DFT results

Crystal & Case & Functional & Remark & Result \\
\hline
amorphous organosilicate dielectric (SiCOH) with a CH$_2$ bridge fraction of 0.25 (model composition Si$_{32}$C$_{16}$O$_{48}$H$_{32}$) & reaction Si-O + HCl → Si-Cl + H-O of one molecule with one Si-O bond, one representative Si–O–Si bridge (angle 140°, bond to be broken 1.63 Å), attacked Si linked to 3 O and 1 C, leaving O to 2 Si, molecule alongside but not yet reacted & r2SCAN+rVV10 & the glass is a bond-switching model & partial charge of the attacked silicon from Bader analysis 3.15 e; leaving O Bader charge -1.64 e; Bader charge of the chlorine from the molecule -0.39 e; Bader effective charge of the H atom that undergoes transfer 0.38 e \\
amorphous SiOCN containing 11 atomic percent hydrogen (modeled as Si$_{40}$O$_{40}$N$_{18}$C$_{10}$H$_{14}$) & reaction Si-O + HF → Si-F + H-O of one molecule with one Si-O bond, at one 1.64 Å bond picked for a low product, with the attacked Si bonded to 3 O and 1 C, and the leaving O to 2 Si at an angle of 144° to the bond, at the transition state & r2SCAN+rVV10 & the glass is a bond-switching model & partial charge of the attacked silicon from Bader analysis 3.07 e; leaving O Bader charge -1.54 e; Bader charge of the fluorine from the molecule -0.81 e; Bader effective charge of the H atom that undergoes transfer 0.66 e \\
hydrogenated amorphous silicon carbon nitride (SiCN:H) with 39 at.% H (model composition Si$_{36}$N$_{22}$C$_{28}$H$_{54}$) & reaction Si-N + H2O → Si-OH + H-N of one molecule with one Si-N bond, at one 1.79 Å bond picked for a low product, with the attacked Si bonded to 4 N, and the leaving N to 3 Si at angles of 112° and 127° to the bond, at the transition state & r2SCAN+rVV10 & the glass is a bond-switching model & partial charge of the attacked silicon from Bader analysis 3.09 e; leaving N Bader charge -2.19 e; Bader charge of the oxygen from the molecule -1.36 e; Bader effective charge of the H atom that undergoes transfer 0.55 e \\
SiOₓ (amorphous, x = 1.75, cell formula Si$_{40}$O$_{70}$) & reaction Si-Si + HF → Si-F + H-Si of one molecule with one Si-Si bond, at one 2.35 Å bond picked for a low product, with the attacked Si bonded to 3 O and 1 Si, and the leaving Si to 3 O and 1 Si at angles of 106°, 111° and 113° to the bond, with the molecule beside it, before it reacts & r2SCAN+rVV10 & the glass is a bond-switching model & partial charge of the attacked silicon from Bader analysis 2.37 e; leaving Si Bader charge 2.54 e; Bader charge of the fluorine from the molecule -0.80 e; Bader effective charge of the H atom that undergoes transfer 0.76 e \\